Simulation summary

formula & space group & functional & result \\
\hline
Sr2PdIn3 & P63/mmc & r²SCAN & imaginary part of the interband dielectric function at 3 eV 10; imaginary part of the interband dielectric function at 5 eV 5.4 \\
MgNi4Al3 & R-3m & r²SCAN & imaginary part of the interband dielectric function at 0.5 eV 32; imaginary part of the interband dielectric function at 0.75 eV 7.7; imaginary part of the interband dielectric function at 1 eV 5.6; imaginary part of the interband dielectric function at 1.25 eV 6.7; imaginary part of the interband dielectric function at 1.5 eV 6.3; imaginary part of the interband dielectric function at 2 eV 8.2 \\
Y3AuZn8 & R3m & r²SCAN & imaginary part of the interband dielectric function at 0.5 eV 107; imaginary part of the interband dielectric function at 0.75 eV 72; imaginary part of the interband dielectric function at 1 eV 59; imaginary part of the interband dielectric function at 1.25 eV 41; imaginary part of the interband dielectric function at 1.5 eV 27; imaginary part of the interband dielectric function at 2 eV 21 \\
BaZnGe & P-6m2 & r²SCAN & imaginary part of the interband dielectric function at 3 eV 15; imaginary part of the interband dielectric function at 5 eV 6.9 \\
Y2PdGa2 & C2/m & r²SCAN & imaginary part of the interband dielectric function at 3 eV 8.2; imaginary part of the interband dielectric function at 5 eV 8.6 \\
Na5Mg2Tl4 & P2/m & r²SCAN & imaginary part of the interband dielectric function at 3 eV 5.4; imaginary part of the interband dielectric function at 5 eV 1.7 \\
Pd2CuAu & R3m & r²SCAN & imaginary part of the interband dielectric function at 3 eV 9.4; imaginary part of the interband dielectric function at 5 eV 5.5 \\
Bi2ZrF11 & Ibam & r²SCAN & imaginary part of the interband dielectric function at 3 eV 0.27; imaginary part of the interband dielectric function at 5 eV 0.91 \\
Pt5GaSn & P4/mmm & r²SCAN & imaginary part of the interband dielectric function at 0.5 eV 40; imaginary part of the interband dielectric function at 0.75 eV 23; imaginary part of the interband dielectric function at 1 eV 39; imaginary part of the interband dielectric function at 1.25 eV 48; imaginary part of the interband dielectric function at 1.5 eV 48; imaginary part of the interband dielectric function at 2 eV 27 \\
TaNi2Zn & Fm-3m & r²SCAN & imaginary part of the interband dielectric function at 0.5 eV 58; imaginary part of the interband dielectric function at 0.75 eV 51; imaginary part of the interband dielectric function at 1 eV 25; imaginary part of the interband dielectric function at 1.25 eV 14; imaginary part of the interband dielectric function at 1.5 eV 12; imaginary part of the interband dielectric function at 2 eV 20 \\
Sc2NiAg & P4/mmm & r²SCAN & imaginary part of the interband dielectric function at 0.5 eV 28; imaginary part of the interband dielectric function at 0.75 eV 14; imaginary part of the interband dielectric function at 1 eV 9.1; imaginary part of the interband dielectric function at 1.25 eV 6.0; imaginary part of the interband dielectric function at 1.5 eV 5.0; imaginary part of the interband dielectric function at 2 eV 8.0 \\
Ag2V3TeS6 & Amm2 & r²SCAN & imaginary part of the interband dielectric function at 0.5 eV 9.4; imaginary part of the interband dielectric function at 0.75 eV 3.4; imaginary part of the interband dielectric function at 1 eV 3.5; imaginary part of the interband dielectric function at 1.25 eV 8.5; imaginary part of the interband dielectric function at 1.5 eV 11; imaginary part of the interband dielectric function at 2 eV 15 \\
ZrNi4Al3 & R-3m & r²SCAN & imaginary part of the interband dielectric function at 0.5 eV 113; imaginary part of the interband dielectric function at 0.75 eV 50; imaginary part of the interband dielectric function at 1 eV 29; imaginary part of the interband dielectric function at 1.25 eV 20; imaginary part of the interband dielectric function at 1.5 eV 15; imaginary part of the interband dielectric function at 2 eV 14 \\
Ca2Pt3Sb & R-3m & r²SCAN & imaginary part of the interband dielectric function at 3 eV 6.9; imaginary part of the interband dielectric function at 5 eV 5.0 \\
ThZn4 & I4/mmm & r²SCAN & imaginary part of the interband dielectric function at 3 eV 8.6; imaginary part of the interband dielectric function at 5 eV 13 \\
Ag3AsSe4 & P-43m & r²SCAN+rVV10 & imaginary part of the interband dielectric function at 3 eV 7.4; imaginary part of the interband dielectric function at 5 eV 4.9 \\
CaRuGa & P4/nmm & r²SCAN & imaginary part of the interband dielectric function at 3 eV 12; imaginary part of the interband dielectric function at 5 eV 5.8 \\
PtAgZn2 & Pmmm & r²SCAN & imaginary part of the interband dielectric function at 0.5 eV 41; imaginary part of the interband dielectric function at 0.75 eV 24; imaginary part of the interband dielectric function at 1 eV 25; imaginary part of the interband dielectric function at 1.25 eV 15; imaginary part of the interband dielectric function at 1.5 eV 8.3; imaginary part of the interband dielectric function at 2 eV 4.8 \\
MgAg5 & P-62m & r²SCAN & imaginary part of the interband dielectric function at 3 eV 1.4; imaginary part of the interband dielectric function at 5 eV 3.8 \\
Sr3Ca2Au & Immm & r²SCAN & imaginary part of the interband dielectric function at 0.5 eV 87; imaginary part of the interband dielectric function at 0.75 eV 37; imaginary part of the interband dielectric function at 1 eV 18; imaginary part of the interband dielectric function at 1.25 eV 16; imaginary part of the interband dielectric function at 1.5 eV 10; imaginary part of the interband dielectric function at 2 eV 4.3 \\
CaLa5Se6 & C2/m & r²SCAN+rVV10 & imaginary part of the interband dielectric function at 3 eV 1.3; imaginary part of the interband dielectric function at 5 eV 7.5 \\
LaCuSn & F-43m & r²SCAN & imaginary part of the interband dielectric function at 0.5 eV 15; imaginary part of the interband dielectric function at 0.75 eV 21; imaginary part of the interband dielectric function at 1 eV 22; imaginary part of the interband dielectric function at 1.25 eV 22; imaginary part of the interband dielectric function at 1.5 eV 20; imaginary part of the interband dielectric function at 2 eV 17 \\
Ta2Te2Se & C2/m & r²SCAN+rVV10 & imaginary part of the interband dielectric function at 0.5 eV 8.2; imaginary part of the interband dielectric function at 0.75 eV 7.6; imaginary part of the interband dielectric function at 1 eV 15; imaginary part of the interband dielectric function at 1.25 eV 11; imaginary part of the interband dielectric function at 1.5 eV 9.8; imaginary part of the interband dielectric function at 2 eV 9.9 \\
LaCo2 & P6/mmm & r²SCAN & imaginary part of the interband dielectric function at 3 eV 19; imaginary part of the interband dielectric function at 5 eV 5.8 \\